Computed values

crystal & space group & theory & result \\
\hline
ZnCr₃B & P4mm, no. 99 & DFT-r2SCAN & average volume per atom 13 A^3/atom \\
Al₅Sb₄P & Cmc2₁, no. 36 & r2SCAN+rVV10 & net magnetization 0.0 Bohr magnetons per atom \\